Simulation summary

| crystal | space group | case | theory | remark | result | measured |
|---|---|---|---|---|---|---|
| orthorhombic bismuth copper selenide BiCuSe | No. 31 | - | the bands' velocities (r2SCAN, with PBEsol's spin-orbit correction) | - | plasma energy in r2SCAN, with any correction for spin-orbit coupling 3.33 eV | - |
| rhombohedral scandium titanium nitride ScTiN$_2$ | No. 166 | spin-orbit: if heavy | r2SCAN meta-GGA | - | resistivity at 300 K of a square wire 8 nm wide in r2SCAN, with any correction for spin-orbit coupling 28.8 μΩ cm | - |
| cubic DyZr$_3$Ir$_2$ intermetallic | No. 227 | - | r2SCAN meta-GGA | - | shear modulus 32 GPa; Young's modulus 87 GPa | - |
| monoclinic terbium dysprosium telluride Tb$_3$Dy$_2$Te$_6$ | No. 12 | - | r2SCAN+rVV10 | 4f moments left out | net magnetic moment 0.00 μB per atom | - |
| V3B2 | P4/mbm | - | GGA-PBEsol | - | resistivity at 300 K 9.1 μΩ cm | resistivity 19 μΩ cm |
| monoclinic Ag$_2$HgGeTeS$_3$ | No. 8 | - | r2SCAN+rVV10 | - | density 6.06 g/cm³; energy above competing phases 41 meV/atom; cohesive energy 3.08 eV/atom | - |
| cubic TiNbRe$_2$ intermetallic | No. 225 | - | r2SCAN meta-GGA | - | formation energy -0.44 eV per atom | - |
| tetragonal TaW$_7$ intermetallic | No. 123 | - | the Boltzmann equation for a metal (r2SCAN, scaled by Ziman's formula, with PBEsol's spin-orbit correction) | - | phonon-limited resistivity at 77 K by Ziman's formula in r2SCAN, with any correction for spin-orbit coupling 0.79 μΩ cm | - |
| orthorhombic dicalcium germanide | - | - | HSE06 hybrid DFT | - | calculated band gap 0.71 eV | - |
| tetragonal scandium hafnium antimonide ScHf$_2$Sb | No. 131 | - | r2SCAN meta-GGA | - | formation energy -0.35 eV per atom | - |
| aragonite-type europium(II) carbonate | - | - | r2SCAN meta-GGA | - | formation energy -2.38 eV per atom | - |
| Mg4CdSe5 | P3m1 | - | HSE06 hybrid DFT | - | calculated least direct gap 2.62 eV | - |